First-principles data

| crystal | method | remark | barrier for exchange with a surface atom [eV] |
|---|---|---|---|
| single W adatom on the Mo(110) surface alloy with 25 at.% Sb in the outermost layer | r2SCAN+rVV10 | not checked against measurements; a lower site may have been missed; the adatom is metastable, as it's lower once it enters or rearranges the surface; it may sink or react before it hops; the adatom is partly embedded, or the surface buckles under it; the added element's arrangement is assumed | 0.291 |